Calculated properties

Cs2LiGaCl6 in Fm-3m, No. 225, at 1 GPa
functional: HSE06
theoretical band gap: 4.1 eV

ordered Cs0.5Rb2.5AuBr2 in C2/m, No. 12, -0.5% biaxial strain in the (001) plane
functional: DSH+SOC
theoretical band gap: 4.8 eV

WTi2VC4 in Pmm2, No. 25
functional: HSE12s
theoretical band gap: 0.0 eV

ZrAg2In in F-43m, No. 216
functional: LDA
theoretical band gap: 0.0 eV

TiNbSnC in P-3m1, No. 164
functional: HSE06
theoretical band gap: 0.0 eV

Na2LaBiTeS3 in Pm
functional: r2SCAN+rVV10+SOC
theoretical band gap: 1.6 eV

Ag3ZrF7 in Cm, No. 8
functional: PBE0
theoretical band gap: 4.3 eV

MgYAl4 in Immm, No. 71
functional: HSEsol+SOC
theoretical band gap: 0.0 eV

RbHS in I4mm, No. 107, on the lattice of CsHS
functional: HSE06
theoretical band gap: 3.7 eV

GaVO4 in Cmcm, No. 63
functional: HSE06
theoretical band gap: 4.8 eV

Ga3BP4 in P-4m2, No. 115, +2.25% biaxial strain in the (001) plane, other dimensions held
functional: GW (G₀W₀@HSE06)
theoretical band gap: 1.7 eV

ordered Cd0.4Hg0.4Zn0.2Se in Cm, No. 8, +1.5% biaxial strain in the (001) plane
functional: LC-ωPBE
theoretical band gap: 5.3 eV